Au2Sn3Pb [Pn-3m, no. 224] by GAM -> formation energy 0.04 eV atom⁻¹
GaAl3SbAs3 [P3m1] by HSE06 (remark: doubtful: it includes the strain energy of another functional's geometry) -> formation energy -0.47 eV atom⁻¹
Zr3ReAl3Si2 [P-62m, no. 189] by r2SCAN -> formation energy -0.63 eV atom⁻¹
WReS2Te2 [P-3m1] by r²SCAN+D3(BJ) -> formation energy -0.32 eV atom⁻¹
Na2MgHgF6 [R3, no. 146], R3-type order, 77% pairs of dissimilar atoms by PBEsol -> formation energy -2.58 eV atom⁻¹
Pt2Cu7 [Immm] by MACE-MPA-0 (machine-learned potential) -> formation energy -0.05 eV atom⁻¹
In2AlN2Sb [P-3m1, no. 164] by SCAN (remark: doubtful: it includes the strain energy of another functional's geometry) -> formation energy -0.19 eV atom⁻¹
Si5Ge6C [P3m1, no. 156] by SOGGA -> formation energy 0.22 eV atom⁻¹